Calculated properties

NaKIn2O2 (Cm)
functional: optB88-vdW
directional harmonic mean hole mass ⟨1/m_h*⟩⁻¹: 0.890 m0

P3AsS6 (P2_1/m)
functional: rev-vdW-DF2
directional harmonic mean hole mass ⟨1/m_h*⟩⁻¹: 0.465 m0

Pb2Sn6Se7S (Cm), (010)-plane biaxial strain: -1%
functional: rev-vdW-DF2
directional harmonic mean hole mass ⟨1/m_h*⟩⁻¹: 0.120 m0
elastic strain energy: 1.006 meV/atom
half-trace of the in-plane stress tensor (compression negative): -0.571 GPa

CdPb4S4Se (R3m), using the MgPb4S4Se cell parameters
functional: DFT (PBEsol)
directional harmonic mean hole mass ⟨1/m_h*⟩⁻¹: 0.189 m0

MgCd2HgS4 (I-42m), +1.6% [100] uniaxial strain
functional: DFT (PBEsol)
directional harmonic mean hole mass ⟨1/m_h*⟩⁻¹: 0.369 m0
50th-percentile optical transition energy: 5.387 eV
elastic strain energy: 0.494 meV/atom
applied uniaxial stress (σ > 0 for tension): 0.449 GPa

LiVTe2 (P6_3/mmc)
functional: mTASK
directional harmonic mean hole mass ⟨1/m_h*⟩⁻¹: 1.363 m0

Rh2I5Br (Cm)
functional: r2SCAN meta-GGA
remark: doubtful
directional harmonic mean hole mass ⟨1/m_h*⟩⁻¹: 1.598 m0

Pb4MgSeTe4 (I4/mmm)
functional: DFT-LDA
remark: doubtful
directional harmonic mean hole mass ⟨1/m_h*⟩⁻¹: 0.166 m0

Yb2O2S (P-3m1), under 3 GPa pressure
functional: DFT (PBEsol)
remark: 4f levels left out
directional harmonic mean hole mass ⟨1/m_h*⟩⁻¹: 0.865 m0
G_VRH: 81.47 GPa
VRH Young's modulus: 207.7 GPa
C11: 255.8 GPa
C12: 119.0 GPa

wolframite-type MgWO4 (P2/c)
functional: DFT-LDA
remark: doubtful
directional harmonic mean hole mass ⟨1/m_h*⟩⁻¹: 3.780 m0

HfSn2SiO8 (Pmmn)
functional: r2SCAN meta-GGA
directional harmonic mean hole mass ⟨1/m_h*⟩⁻¹: 1.706 m0

Cd2HfZrN4 (P2/m), on the lattice of Mg2HfZrN4
functional: HISS+SOC
remark: doubtful
directional harmonic mean hole mass ⟨1/m_h*⟩⁻¹: 0.535 m0

C6H22Br4N2Sn (P-1), at 3 GPa
functional: DFT-LDA
directional harmonic mean hole mass ⟨1/m_h*⟩⁻¹: 2.174 m0

Ga2S3 (I41md), +2% uniaxial strain along [001]
functional: mBJ
directional harmonic mean hole mass ⟨1/m_h*⟩⁻¹: 0.909 m0

Cs2TiClBr5 (I4mm)
functional: r2SCAN meta-GGA
remark: doubtful
directional harmonic mean hole mass ⟨1/m_h*⟩⁻¹: 1.321 m0

W2AlInS8 (C2/m), C2/m-type order, 100% pairs of dissimilar atoms
functional: r2SCAN meta-GGA
directional harmonic mean hole mass ⟨1/m_h*⟩⁻¹: 0.435 m0
energy relative to the ordered Cm structure: -1.482 meV/atom

BaMg2P2 (I4/mmm)
functional: LMBJ
directional harmonic mean hole mass ⟨1/m_h*⟩⁻¹: 0.606 m0

CsKLaBiSe4 (P2/m)
functional: DFT (PBEsol)
remark: doubtful
directional harmonic mean hole mass ⟨1/m_h*⟩⁻¹: 0.732 m0

Al5PAs3Sb (Imm2)
functional: optB86b-vdW
remark: doubtful
directional harmonic mean hole mass ⟨1/m_h*⟩⁻¹: 0.268 m0

BaSr3O3 (Ima2)
functional: r2SCAN meta-GGA
remark: doubtful
directional harmonic mean hole mass ⟨1/m_h*⟩⁻¹: 1.174 m0

C6H6O7 (P2_12_12_1)
functional: r2SCAN+D3(BJ)
directional harmonic mean hole mass ⟨1/m_h*⟩⁻¹: 7.377 m0

Rb4HgP2 (R-3m)
functional: r2SCAN meta-GGA
directional harmonic mean hole mass ⟨1/m_h*⟩⁻¹: 2.051 m0

BaSrZr2O6 (P4/mmm)
functional: r2SCAN+rVV10
remark: doubtful
directional harmonic mean hole mass ⟨1/m_h*⟩⁻¹: 1.260 m0

Lu2Cu2SrPbS6 (Amm2), -1.5% uniaxial strain along [100]
functional: DFT (PBEsol)
directional harmonic mean hole mass ⟨1/m_h*⟩⁻¹: 1.130 m0
elastic strain energy: 1.608 meV/atom
applied uniaxial stress (σ > 0 for tension): -1.712 GPa

CdSnO2 (Pmm2), under 4 GPa pressure
functional: r2SCAN meta-GGA
directional harmonic mean hole mass ⟨1/m_h*⟩⁻¹: 0.378 m0

CSe2 (Cmce)
functional: r2SCAN meta-GGA
directional harmonic mean hole mass ⟨1/m_h*⟩⁻¹: 1.075 m0

YGaI2Cl2 (P-1), +2% biaxial strain in the (001) plane, other dimensions held
functional: vdW-DF
directional harmonic mean hole mass ⟨1/m_h*⟩⁻¹: 0.790 m0

Mg3OSe2 (Immm)
functional: DFT-LDA
directional harmonic mean hole mass ⟨1/m_h*⟩⁻¹: 0.530 m0
50th-percentile optical transition energy: 6.002 eV

C18H10Cl2O2S2 (P-1), -2.4% [100] uniaxial strain
functional: HISS
remark: doubtful
directional harmonic mean hole mass ⟨1/m_h*⟩⁻¹: 7.028 m0

InS (Pnnm)
functional: DFT (PBEsol)
directional harmonic mean hole mass ⟨1/m_h*⟩⁻¹: 0.322 m0

Ga4P3Bi (I-42m)
functional: DFT-LDA
directional harmonic mean hole mass ⟨1/m_h*⟩⁻¹: 0.111 m0

Sr3NbN3 (Cmcm)
functional: r2SCAN meta-GGA
remark: doubtful
directional harmonic mean hole mass ⟨1/m_h*⟩⁻¹: 1.304 m0